An O atom (bonded to 2 Ga and 1 Zn; 3.59 Å from the defect) at an O vacancy (charge 0; the missing O was bonded to 1 In, 2 Ga and 1 Zn; nearest metals Zn at 1.7 Å, Ga at 1.8 Å, Ga at 1.9 Å, In at 2.5 Å and Zn at 3.7 Å) in amorphous InGaZnO4 of low density (5.24 g/cm³) was studied in r2SCAN meta-GGA (remark: such values missed their lab check; a learned potential made the glass), where its C_Q(¹⁷O) equals 3.60 MHz and its quadrupolar asymmetry equals 0.61.